{"compound": "hexagonal lanthanum chloride", "space_group": "P6_3/m, hexagonal", "method": "DFT (PBE)", "lowest optical phonon at the zone centre (negative if imaginary) [cm⁻¹]": 76.64, "mean electronic relative permittivity": 3.734, "long-wavelength refractive index (mean over directions)": 1.932, "birefringence (extraordinary less ordinary index)": 0.092, "measured": "electronic permittivity = 3.71 (hexagonal, single crystal, in the basal plane, IR reststrahlen reflection fit), refractive index = 1.9 (at 335 nm, at emission peak wavelength)"}
{"compound": "ordered In0.5Ga0.5Se", "space_group": "P-3m1, trigonal", "method": "r²SCAN+rVV10", "lowest optical phonon at the zone centre (negative if imaginary) [cm⁻¹]": 14.68}
{"compound": "ordered Sn0.5Ge0.5O2", "space_group": "Cmmm, orthorhombic", "method": "CHGNet 0.3.0 (machine-learned potential)", "lowest optical phonon at the zone centre (negative if imaginary) [cm⁻¹]": 97.49}
{"compound": "InYO3", "space_group": "P3m1, trigonal", "method": "DFT (PBEsol)", "lowest optical phonon at the zone centre (negative if imaginary) [cm⁻¹]": 109.8, "mean electronic relative permittivity": 5.048, "long-wavelength refractive index (mean over directions)": 2.247}
{"compound": "Ru2CoPtSi8", "space_group": "P2/m, monoclinic", "method": "PET-OMat-S (machine-learned potential)", "lowest optical phonon at the zone centre (negative if imaginary) [cm⁻¹]": 49.41}
{"compound": "LiZnP (lithium zinc phosphide)", "space_group": "F-43m, cubic", "system": "+1% uniaxial strain along [001]", "method": "DFT (PBEsol)", "lowest optical phonon at the zone centre (negative if imaginary) [cm⁻¹]": 234.1, "mean electronic relative permittivity": 10.02, "long-wavelength refractive index (mean over directions)": 3.166}
{"compound": "RuNi3Si8", "space_group": "Cmmm, orthorhombic", "method": "GFN1-xTB (tight binding)", "lowest optical phonon at the zone centre (negative if imaginary) [cm⁻¹]": -101.8}
{"compound": "NiW", "space_group": "R-3m", "method": "PET-OMat-S (machine-learned potential)", "lowest optical phonon at the zone centre (negative if imaginary) [cm⁻¹]": 103.8}
{"compound": "CaMgFeH6", "space_group": "F-43m, cubic", "system": "+0.75% biaxial strain in the (110) plane", "method": "DFT (PBEsol)", "lowest optical phonon at the zone centre (negative if imaginary) [cm⁻¹]": 173.8}
{"compound": "ordered In0.75Ga0.25N", "space_group": "Pm, monoclinic", "system": "+2.4% shear strain between [010] and [100]", "method": "r2SCAN meta-GGA", "lowest optical phonon at the zone centre (negative if imaginary) [cm⁻¹]": 86.37}
{"compound": "Ca2Sc2CAs2", "space_group": "P-6m2, hexagonal", "system": "+3.6% uniaxial strain along [0001]", "method": "DFT (PBE)", "lowest optical phonon at the zone centre (negative if imaginary) [cm⁻¹]": 72.96}
{"compound": "ordered InSe0.5S0.5", "space_group": "P-6m2, hexagonal", "method": "PBE+D4", "lowest optical phonon at the zone centre (negative if imaginary) [cm⁻¹]": 21.42}
{"compound": "TiNiSi4", "space_group": "P4/mmm", "method": "MACE-MPA-0 (machine-learned potential)", "lowest optical phonon at the zone centre (negative if imaginary) [cm⁻¹]": 183.5}
{"compound": "cesium silver indium chloride double perovskite", "method": "DFT (PBEsol)", "lowest optical phonon at the zone centre (negative if imaginary) [cm⁻¹]": 36.32, "birefringence (extraordinary less ordinary index)": 0.000}
{"compound": "ordered ZnS0.5Se0.5", "space_group": "P-4m2, tetragonal", "system": "-1% uniaxial strain along [100]", "method": "Stillinger-Weber (force field)", "lowest optical phonon at the zone centre (negative if imaginary) [cm⁻¹]": 137.9}
{"compound": "Ga7BP8", "space_group": "Pm, monoclinic", "method": "GFN1-xTB (tight binding)", "lowest optical phonon at the zone centre (negative if imaginary) [cm⁻¹]": 72.01}
{"compound": "ordered HgS0.5Se0.5", "space_group": "P3m1, trigonal", "method": "DFT (PBEsol)", "lowest optical phonon at the zone centre (negative if imaginary) [cm⁻¹]": 21.93}
{"compound": "ordered Sn0.5Ge0.5Te", "system": "2D form, +2% biaxial strain in its plane", "method": "DFT (PBEsol)", "lowest optical phonon at the zone centre (negative if imaginary) [cm⁻¹]": 45.69}
{"compound": "SnSbBr", "space_group": "P3m1, trigonal", "method": "DFT-LDA", "lowest optical phonon at the zone centre (negative if imaginary) [cm⁻¹]": 48.27}
{"compound": "Ta2Si (ditantalum silicide)", "space_group": "I4/mcm, tetragonal", "system": "-1% biaxial strain in the (100) plane", "method": "MACE-MPA-0 (machine-learned potential)", "lowest optical phonon at the zone centre (negative if imaginary) [cm⁻¹]": 89.86}
{"compound": "MgSiN2", "space_group": "P3m1", "method": "DFT (PBEsol)", "lowest optical phonon at the zone centre (negative if imaginary) [cm⁻¹]": 201.3}
{"compound": "Al3SbAs2", "space_group": "P3m1", "method": "PET-OMAD-S+D3(BJ) (machine-learned potential)", "lowest optical phonon at the zone centre (negative if imaginary) [cm⁻¹]": 36.00}
{"compound": "WO3", "space_group": "Pm-3m", "system": "-0.75% biaxial strain in the (110) plane", "method": "rVV10", "lowest optical phonon at the zone centre (negative if imaginary) [cm⁻¹]": -263.6}
{"compound": "HfSe2 (hafnium diselenide)", "system": "2D form, +2.4% uniaxial strain in its plane, at right angles to a shortest lattice vector", "method": "DFT-LDA", "lowest optical phonon at the zone centre (negative if imaginary) [cm⁻¹]": 94.72}
{"compound": "Ba3ZrSn2O9", "space_group": "P4/mmm, tetragonal", "method": "SevenNet-l3i5 (machine-learned potential)", "lowest optical phonon at the zone centre (negative if imaginary) [cm⁻¹]": 72.25}
{"compound": "cubic barium titanate", "space_group": "Pm-3m, cubic", "system": "-0.5% uniaxial strain along [110]", "method": "DFT (PBEsol)", "lowest optical phonon at the zone centre (negative if imaginary) [cm⁻¹]": -193.1, "mean electronic relative permittivity": 6.723, "long-wavelength refractive index (mean over directions)": 2.593, "measured": "unstrained BaTiO3 (P4mm): electronic permittivity = 5.8 (square of refractive index); unstrained BaTiO3 (cubic perovskite, Pm-3m): refractive index = 2.4 (single crystal, paraelectric phase)"}
{"compound": "ordered Al0.25Ga0.75N", "space_group": "P3m1, trigonal", "system": "-2.25% uniaxial strain along [11-20], other dimensions held", "method": "r2SCAN meta-GGA", "lowest optical phonon at the zone centre (negative if imaginary) [cm⁻¹]": 108.7}
{"compound": "HfTe2 (hafnium ditelluride)", "system": "2D form, +3% biaxial strain in its plane", "method": "PW91", "lowest optical phonon at the zone centre (negative if imaginary) [cm⁻¹]": 76.61}
{"compound": "beta-quartz silica", "system": "-0.5% uniaxial strain along [0001]", "method": "vdW-DF2", "lowest optical phonon at the zone centre (negative if imaginary) [cm⁻¹]": -72.26}
{"compound": "4H-zinc selenide", "method": "DFT (PBEsol)", "lowest optical phonon at the zone centre (negative if imaginary) [cm⁻¹]": 43.85}
{"compound": "PbAs2Se2Te2", "space_group": "R-3m, rhombohedral", "system": "on the lattice of PbAs2S2Te2", "method": "r²SCAN+rVV10", "lowest optical phonon at the zone centre (negative if imaginary) [cm⁻¹]": 38.00}
{"compound": "CdSiAs2 (cadmium silicon arsenide)", "space_group": "I-42d, tetragonal", "system": "on the lattice of ZnSiAs2", "method": "DFT (PBE)", "lowest optical phonon at the zone centre (negative if imaginary) [cm⁻¹]": 27.04}